Computed values

At the DFT (r2SCAN) level, elemental ruthenium (Ru) [P63/mmc, hexagonal] (in compression along [2-1-10], other stresses relaxed) (remark: past the first instability in r2SCAN) shows a distance between the Ru-Ru neighbours that the load stretches most (at 14% compressive strain) of 2.683 Å, a distance between the Ru-Ru neighbours that the load stretches most (at 15.3% compressive strain) of 2.723 Å, a distance between the Ru-Ru neighbours that the load stretches most (at 16% compressive strain) of 2.748 Å, a distance between the Ru-Ru neighbours that the load stretches most (at 16.2% compressive strain) of 2.757 Å, a distance between the Ru-Ru neighbours that the load stretches most (at 16.5% compressive strain) of 2.771 Å and a distance between the Ru-Ru neighbours that the load stretches most (at 17% compressive strain) of 2.796 Å.